hexafluoroacetylacetone (enol) adsorbed on bare monoclinic WO3(001) (undissociated, 0.92 molecules/nm²) was studied in r2SCAN+rVV10 (remark: not checked against measurements), where its energy of adsorption, negative when adsorption is favorable equals -1.06 eV.

Within GGA-PBEsol, Pca2₁ Hf0.5Zr0.5O2 with 6.25% B on cation sites, compensated by vacancies on 1.56% of O sites (no applied stress, random alloy modelled by one Hf15Zr15B2O63 SQS, single-domain, axis convention: 1 the longest axis, 3 parallel to P on the fluorite-referenced branch) (remark: not checked against measurements) is found to have an elastic stiffness C44 of 70 GPa, an elastic stiffness C55 of 53 GPa and an elastic stiffness C66 of 93 GPa.

IrH* -> Ir* + H* on IrAl(110) terminated by both Al and Ir was studied in harmonic transition-state theory on r2SCAN+rVV10//rev-vdW-DF2 (remark: the same calculation in rev-vdW-DF2 missed its lab check on barriers), where its log10 k_fwd (s⁻¹) at 200 °C equals 13.0, its log10 k_fwd (s⁻¹) at 300 °C equals 13.1, its log10 k_fwd (s⁻¹) at 400 °C equals 13.1 and its log10 of the reverse rate constant in s⁻¹ at 300 °C, per site at unit coverages equals 11.6.

Within r2SCAN ΔSCF on r2SCAN+rVV10 geometries, a Ru atom (bonded to 10 C) of gaseous (2,4-dimethylpentadienyl)(ethylcyclopentadienyl)ruthenium (Ru(EtCp)(dmpd)) (one molecule in free space) (remark: its lab check passed, but lacked some of these elements; less sure for a transition metal in a compound) is found to have a core-level Ru 3d5/2 binding-energy shift (relative to Ru bonded to 10 C in gaseous RuCp2) of -0.15 eV, an initial-state part of the Ru 3d5/2 shift (relative to Ru bonded to 10 C in gaseous RuCp2) of 0.15 eV and a final-state (screening) part of the Ru 3d5/2 shift (relative to Ru bonded to 10 C in gaseous RuCp2) of -0.30 eV.

The reaction Si-N + HBr → Si-Br + H-N of one molecule with one Si-N bond in amorphous silicon nitride with 20 at.% incorporated H (SiN:H, simulated as Si44N62H26) (at one 1.79 Å bond picked for a low transition state, with the attacked Si bonded to 1 H and 3 N, and the leaving N to 1 H and 2 Si at angles of 119° and 126° to the bond) was studied in r2SCAN+rVV10 (remark: the glass is a bond-switching model; the molecule falls apart with no barrier; the attacked bond doesn't fully break), where its computed zone-centre energy gap of the cell at the product geometry equals 4.11 eV.

Within binary-encounter-Bethe (BEB) theory on Hartree-Fock orbitals with an ωB97M-V threshold, gaseous Hf(CH2SiMe3)Cl3 (name: trichloro(trimethylsilylmethyl)hafnium) (remark: not checked against measurements; Hartree-Fock's electronic state may differ from DFT's) is found to have a k_iz (Maxwellian, T_e = 2 eV) of 3.9e-16 m³/s, a k_iz (Maxwellian, T_e = 3 eV) of 4e-15 m³/s, a k_iz (Maxwellian, T_e = 5 eV) of 3.1e-14 m³/s and a k_iz (Maxwellian, T_e = 10 eV) of 1.8e-13 m³/s.

Within harmonic transition-state theory on r2SCAN+rVV10//rev-vdW-DF2, the reaction CH3CCHCCH* + O* → CH2CCHCCH* + OH* on the Mo(321) surface (remark: the same calculation in rev-vdW-DF2 missed its lab check on barriers) is found to have a log10(k_f/s⁻¹) at 200 °C, per site at unit coverages of -4.0, a log10(k_f/s⁻¹) at 300 °C, per site at unit coverages of -1.1, a log10(k_f/s⁻¹) at 400 °C, per site at unit coverages of 0.9 and a log10 of the reverse rate constant in s⁻¹ at 300 °C, per site at unit coverages of 3.8.

wurtzite Zn0.67Mg0.33O with 6.25% uncompensated vacancies on the oxygen sublattice (zero stress, one Zn32Mg16O45 SQS supercell, coherent switching path through the planar layered-hexagonal structure) was studied in HSE06 on r2SCAN+rVV10 geometries, where its computed electronic band gap (at the transition state) equals 2.88 eV.

the reaction Ru(CH2CHCHCH2)(PhEt)* + O* → Ru(cyclo[C(CH2CH2)CHCHCHCHCH])(CH2CHCHCH2)* + OH* on Ru(10-15) (PhEt: ethylbenzene) was studied in r2SCAN+rVV10//rev-vdW-DF2 (remark: the same calculation in rev-vdW-DF2 missed its lab check; only an estimate, as no saddle converged; further bonds break past the saddle), where its barrier height from the separately adsorbed reactants equals 1.83 eV.

Within scalar-relativistic r2SCAN, an isolated system of one neutral potassium atom and one neutral osmium atom (lowest unrestricted SCF solution located) is found to have a net number of unpaired spins at a separation of 0.7 Å of 1, a net number of unpaired spins at a separation of 0.8 Å of 1, a net number of unpaired spins at a separation of 0.9 Å of 1, a net number of unpaired spins at a separation of 1 Å of 1, a net number of unpaired spins at a separation of 1.1 Å of 1 and a net number of unpaired spins at a separation of 1.2 Å of 1.

An O atom (in C4H8O; bonded to C, and to Si of the surface) of reacted butanal (inserted into a surface Si-O bond) on a-SiO2 (4.1 F/nm²) (surface concentration Γ = 0.69 nm⁻²) was studied in r2SCAN ΔSCF on r2SCAN+rVV10 geometries (remark: not checked against measurements; one small patch, and a learned potential made the glass; the surface is metastable, as it has a lower form; other products may be lower), where its core-level O 1s binding-energy shift (relative to O bonded to C in gaseous butanal) equals 0.22 eV, its initial-state part of the O 1s shift (relative to O bonded to C in gaseous butanal) equals 1.20 eV and its final-state (screening) part of the O 1s shift (relative to O bonded to C in gaseous butanal) equals -0.98 eV.

Within r2SCAN ΔSCF on r2SCAN+rVV10 geometries, a Si atom (in H2ISi; bonded to 2 H and I, and to Cl of the surface) of reacted SiH2I2 (split into ClH2ISi (with Cl from the slab, with no bond to the surface) and I (on Si)) on Si(100)-(2×1), with one Cl on each dimer atom (coverage 0.85 per nm²) (remark: not checked against measurements; other products may be lower) is found to have a Si 2p3/2 binding energy minus that of Si coordinated by 2 H and 2 I in gas-phase SiH2I2 of -0.45 eV, an initial-state contribution to the Si 2p3/2 core-level shift relative to Si bonded to 2 H and 2 I in gas-phase SiH2I2 of 0.30 eV and an electronic relaxation component of the Si 2p3/2 core-electron binding energy (CEBE) shift from Si coordinated by 2 H and 2 I in gas-phase SiH2I2 of -0.75 eV.